Computed values

rev-vdW-DF2 predicts that an ordered monolayer of the alkyne C6H10 (Ge-H* + R-C≡CH → Ge-CH=CHR*, R = butyl) on Ge(100)-(2×1), with one H on each dimer atom (3.13 molecules per nm², 1 per cell) (remark: not checked against measurements) has a reaction energy per molecule relative to the uncoated surface and gas-phase molecules (negative = favorable) of -2.15 eV and an energy change per unit area on reaction of the gas with the uncoated surface (negative if energy is released) of -6.7 eV/nm².
ωB97M-V//ωB97X-D3(BJ) predicts that dissociative electron capture by gaseous HONO to give N(OH)⁻ and atomic oxygen (parent molecule: nitrous acid) (remark: not checked against measurements) has a thermodynamic threshold energy at 0 K of 5.65 eV.
PBEsol gives antipolar orthorhombic (Pbca) HfO2 with uncompensated vacancies on 3.12% of the O sites (stress-free, Hf32O62 cell) (remark: not checked against measurements) a ΔE relative to the polar Pca2_1 phase of -18.0 meV per formula unit.
r2SCAN-D4//PBE0-D3(BJ) gives the gas-phase reaction Co(iPr-amd)3 + H2O → Co(OH)(iPr-amd)2 + HiPr-amd (iPr-amd: N,N'-diisopropylacetamidinato) (remark: not checked against measurements; a ground state's spin is unsure) a reaction enthalpy change, ΔH_rxn (298 K) of 43.1 kJ/mol.
HSE06 on r2SCAN geometries gives an In atom (bonded to 5 O; 3.01 Å from the defect) at interstitial H (charge -1; as a hydroxyl; nearest metals Ga at 2.4 Å, In at 2.4 Å, In at 2.7 Å, Ga at 2.9 Å and In at 2.9 Å) in amorphous In-Ga-Zn-O (In:Ga:Zn = 5:1:3) (remark: such values missed their lab check, which had only other elements; a learned potential made the glass; the structure isn't a minimum in HSE06; metals trap two of the electrons, and in HSE06 such forms are almost never as stable as charge +1; includes a lasting rearrangement of the glass) a C_Q(¹¹⁵In) of 162 MHz.
ωB97M-V//r2SCAN+rVV10 gives the reaction O-H* + MoOF4 → O-MoF4(OH)* on methylated amorphous SiO2 as a model for SiOCH, with 2.8 Si–CH3 nm⁻² and 1.4 OH nm⁻² (surface cell area 1.45 nm²) (remark: r2SCAN+rVV10 missed its lab check on barriers; a higher saddle may lie on the way; an unconfirmed saddle; one patch of a glass that a learned potential made; the slab may have a lower form) an activation barrier from the adsorbed state of 1.79 eV and a ΔE‡ relative to the separated reactants of 0.89 eV.
r2SCAN predicts that the fluorine-on-oxygen substitutional defect in InGaZnO4 (amorphous, 3 K/ps cooling) (charge +1, as a fluoride ion, with F bonded to Ga at 1.97 Å, Ga at 1.98 Å, In at 2.52 Å) (remark: a learned potential made the glass) has a harmonic frequency of the defect's highest localized mode with the host clamped of 368 cm⁻¹ and a net Bader charge of that fluorine atom of -0.80 e.
r2SCAN-D4//ωB97X-D3(BJ) gives dissociative electron capture by gaseous OsF4 to give OsF3⁻ and atomic fluorine (remark: not checked against measurements; a ground state's spin is unsure) a thermodynamic threshold energy at 0 K of 2.04 eV.
r2SCAN+rVV10//rev-vdW-DF2 predicts that the reaction Co(CO)2* → Co(CO)* + CO* on Co/Si-terminated CoSi(100) precovered with 8.5 SiCl per nm² (supercell area of 1.17 nm²) (remark: the same calculation in rev-vdW-DF2 missed its lab check on clean surfaces' barriers; the layer rearranges into a higher form than its reference, and a lower one may exist; the search may have missed a lower arrangement of the layer; only an estimate, as no saddle converged; the slab's lower magnetic state isn't used) has an E_TS − E_IS, with the adsorbed reactant as initial state of 0.54 eV and an activation barrier for the back reaction starting from separately adsorbed products of 1.74 eV.
HSE06 (relaxed in HSE06) predicts that H interstitial in amorphous In-Ga-Zn-O (In:Ga:Zn = 3:2:1) (structure 2, 174 atoms per cell, E_F = E_C, μ = ½E(H2)) (remark: a learned potential made the glass; not checked against measurements; includes a lasting rearrangement of the glass) has a defect formation energy at the lowest-energy site (q = -1, OH beside two trapped electrons) of -0.46 eV.
PBE0-D3(BJ)/SMD//B3LYP-D4 with no outer waters gives the aqueous conversion of [Fe(OH)2(H2O)3] (distorted trigonal bipyramidal, quintet) to [Fe(OH)2(H2O)] (trigonal planar, quintet) (balanced by liquid water) (remark: not checked against measurements) a ΔG°(25 °C) of 8.6 kJ/mol.
r2SCAN+rVV10 on rescaled r2SCAN geometries gives F trapped at a vacancy of C in TaC (Fm-3m) (remark: not checked against measurements) a log10 of the vacancy concentration per host atom required to trap 50% of the F at 100 °C of -65.6, a log10 of the vacancy concentration per host atom required to trap 50% of the F at 400 °C of -36.2 and a log10 of the vacancy concentration per host atom required to trap 50% of the F at 800 °C of -22.6.